DFT results

PBE0-D3(BJ) predicts that the gas-phase reaction NHCHCHNH → NHCHCNH + H (remark: not checked against measurements) has a Δ<sub>r</sub>H(298 K) of 373.1 kJ/mol and an entropy of reaction at 298 K and 1 bar of 133 J/(mol K).
rev-vdW-DF2//PBE0-D3(BJ) predicts that the gas-phase reaction BH2F → BF + H2 (remark: not checked against measurements) has a Δ<sub>r</sub>H(298 K) of 206.0 kJ/mol.
PBE0-D3(BJ)//ωB97X-D3(BJ) predicts that the gas-phase reaction MoF6 + cyclo[CH2SiH2CH2SiH2] → Mo(CH2SiH2CH2SiH2F)F5 (second reactant: a molecular model of a carbosilane ring of two Si; surface modeled: a low-k organosilicate) (remark: not checked against measurements) has a Δ<sub>r</sub>H(298 K) of -103.9 kJ/mol.
r2SCAN-D4//PBE0-D3(BJ) predicts that the gas-phase reaction Ti(C5Me5)(NMe2)3 → Ti(C5Me5)H(NMe2)2 + MeN=CH2 (remark: not checked against measurements) has a ΔH<sub>rxn</sub> at 298 K of 167.6 kJ/mol.
PBE0-D3(BJ) predicts that the gas-phase reaction TeCl2 + NH3 → TeCl(NH2) + HCl (remark: not checked against measurements) has a ΔH<sub>rxn</sub> at 298 K of 33.0 kJ/mol and an entropy of reaction at 298 K and 1 bar of -4 J/(mol K).
PW6B95-D3(BJ)//ωB97X-D3(BJ) predicts that the gas-phase oxygen atom transfer (OAT) reaction of Pt(CH<sub>3</sub>)<sub>2</sub> with N<sub>2</sub>O forming PtO(CH<sub>3</sub>)<sub>2</sub> and N<sub>2</sub> (remark: the same calculation in ωB97M-V missed its lab check on transition metals' reaction enthalpies) has a Δ<sub>r</sub>H(298 K) of -66.0 kJ/mol.
ωB97M-V//ωB97X-D3(BJ) predicts that the gas-phase reaction MoOCl4 + cyclo[OSiH2OSiH2OSiH2] → MoO(OSiH2OSiH2OSiH2Cl)Cl3 (second reactant: a molecular model of a siloxane ring of three Si; surface modeled: silica) (remark: not checked against measurements; the new group bends back onto the metal, which a surface may not allow) has a Δ<sub>r</sub>H(298 K) of -49.7 kJ/mol, a Gibbs free energy change for the reaction at 100 °C and 1 bar of 12.3 kJ/mol, a Gibbs free energy change for the reaction at 200 °C and 1 bar of 29.0 kJ/mol, a Gibbs free energy change for the reaction at 300 °C and 1 bar of 45.6 kJ/mol and a Gibbs free energy change for the reaction at 400 °C and 1 bar of 61.9 kJ/mol.
ωB97M-V//ωB97X-D3(BJ) gives the gas-phase ligand exchange Rh(cod)Cp + AlCl3 → Rh(cod)Cl + AlCpCl2 (cod: 1,5-cyclooctadiene) (remark: not checked against measurements) a Δ<sub>r</sub>H(298 K) of 131.1 kJ/mol, a Gibbs free energy change for the reaction at 100 °C and 1 bar of 119.1 kJ/mol, a Gibbs free energy change for the reaction at 200 °C and 1 bar of 116.0 kJ/mol, a Gibbs free energy change for the reaction at 300 °C and 1 bar of 112.8 kJ/mol and a Gibbs free energy change for the reaction at 400 °C and 1 bar of 109.7 kJ/mol.
PBE0-D3(BJ) gives the gas-phase reaction V(NEt2)4 + H2O → V(NEt2)3(OH) + HNEt2 (remark: not checked against measurements) a ΔH<sub>rxn</sub> at 298 K of -31.9 kJ/mol and an entropy of reaction at 298 K and 1 bar of 46 J/(mol K).
rev-vdW-DF2//PBE0-D3(BJ) gives the gas-phase reaction NbCp(CO)4 → Nb(CO)4 + Cp (remark: not checked against measurements) a Δ<sub>r</sub>H(298 K) of 445.4 kJ/mol.
ωB97M-V//ωB97X-D3(BJ) gives the gas-phase oxidative addition Rh(C2H4)(acac) + SiH4 → RhH(C2H4)(SiH3)(acac) (acac: acetylacetonate) (remark: this method missed its lab check on transition metals' reaction enthalpies; the bond is only partly broken in the product) a Δ<sub>r</sub>H(298 K) of -145.1 kJ/mol, a Gibbs free energy change for the reaction at 100 °C and 1 bar of -89.3 kJ/mol, a Gibbs free energy change for the reaction at 200 °C and 1 bar of -74.1 kJ/mol, a Gibbs free energy change for the reaction at 300 °C and 1 bar of -59.1 kJ/mol and a Gibbs free energy change for the reaction at 400 °C and 1 bar of -44.3 kJ/mol.
PBE0-D3(BJ) predicts that the gas-phase reaction RhCp(CO)2 → RhCp(CO) + CO (remark: not checked against measurements; a ground state's spin is unsure) has a Δ<sub>r</sub>H(298 K) of 239.1 kJ/mol and an entropy of reaction at 298 K and 1 bar of 155 J/(mol K).
ωB97M-V//PBE0-D3(BJ) gives the gas-phase reaction SiH2(NHtBu)2 + H2O → SiH(NHtBu)2(OH) + H2 a ΔH<sub>rxn</sub> at 298 K of -101.3 kJ/mol, a Gibbs free energy change of the reaction at 298 K and 1 bar of -92 kJ/mol, a Gibbs free energy change of the reaction at 500 K and 1 bar of -87 kJ/mol and a Gibbs free energy change of the reaction at 700 K and 1 bar of -82 kJ/mol.
PBE0-D3(BJ)//ωB97X-D3(BJ) predicts that the gas-phase proton-transfer reaction SiH<sub>2</sub>I<sub>2</sub> + HI → SiHI<sub>3</sub> + H<sub>2</sub> has a Δ<sub>r</sub>H(298 K) of -66.0 kJ/mol.
ωB97M(2)//PBE0-D3(BJ) predicts that the gas-phase reaction HfBr4 + H2S → HfBr3(SH) + HBr (remark: not checked against measurements) has a ΔH<sub>rxn</sub> at 298 K of 67.5 kJ/mol.
PBE0-D3(BJ) gives the gas-phase reaction Zr(CH3)2Cp2 → Zr(CH2)Cp2 + CH4 (remark: not checked against measurements) a Δ<sub>r</sub>H(298 K) of 149.0 kJ/mol and an entropy of reaction at 298 K and 1 bar of 138 J/(mol K).